Computed values

Q: What does DFT-r2SCAN give for a random alloy of Nb1.25Mo0.75O5 (#15)?
A: The mean nearest neighbour distances (Nb–O) is 2.01 Å and the mean nearest neighbour distances (Mo–O) is 1.98 Å.

Task: estimate the DFT-r2SCAN result for a random alloy of Ge0.244Sn0.756 (#227).
Answer: mean nearest neighbour distances (Ge–Ge) 2.53 Å, mean nearest neighbour distances (Ge–Sn) 2.68 Å and mean nearest neighbour distances (Sn–Sn) 2.82 Å

Task: estimate the DFT-r2SCAN result for a random alloy of Sc0.75La0.25Pd3 (#221).
Answer: mean nearest neighbour distances (Sc–Pd) 2.83 Å and mean nearest neighbour distances (La–Pd) 2.92 Å

Q: What does DFT-r2SCAN give for a random alloy of Nb0.5V0.5 (#229)?
A: The mean nearest neighbour distances (Nb–Nb) is 2.79 Å, the mean nearest neighbour distances (Nb–V) is 2.74 Å and the mean nearest neighbour distances (V–V) is 2.67 Å.

Task: estimate the r2SCAN+rVV10 result for a random alloy of Pb0.75V0.25O (#129).
Answer: mean nearest neighbour distances (Pb–O) 2.34 Å and mean nearest neighbour distances (V–O) 1.99 Å

Q: What does r2SCAN+U give for a random alloy of CaV0.125Sn0.875O3 (#62)?
A: The mean nearest neighbour distances (V–O) is 1.97 Å and the mean nearest neighbour distances (Sn–O) is 2.06 Å.

Task: estimate the r2SCAN+U result for a random alloy of CaV0.25Sn0.75O3 (#62).
Answer: mean nearest neighbour distances (V–O) 1.97 Å and mean nearest neighbour distances (Sn–O) 2.06 Å

Q: What does DFT-r2SCAN give for a random alloy of Sn0.929Hf0.071O2 (#136)?
A: The mean nearest neighbour distances (Sn–O) is 2.06 Å and the mean nearest neighbour distances (Hf–O) is 2.08 Å.

Q: What does r2SCAN+rVV10 give for a random alloy of GeTe0.756Se0.244 (#160)?
A: The mean nearest neighbour distances (Ge–Te) is 2.81 Å and the mean nearest neighbour distances (Ge–Se) is 2.63 Å.

Q: What does r2SCAN+U give for a random alloy of V1.5Ti1.5O5 (#15)?
A: The mean nearest neighbour distances (V–O) is 2.04 Å and the mean nearest neighbour distances (Ti–O) is 2.00 Å.

Q: What does r2SCAN+U give for a random alloy of CaV1.5Sc0.5O4 (#14)?
A: The mean nearest neighbour distances (V–O) is 2.05 Å and the mean nearest neighbour distances (Sc–O) is 2.10 Å.

Q: What does DFT-r2SCAN give for a random alloy of AgGa0.5Rh0.5O2 (#166)?
A: The mean nearest neighbour distances (Ga–O) is 2.00 Å and the mean nearest neighbour distances (Rh–O) is 2.04 Å.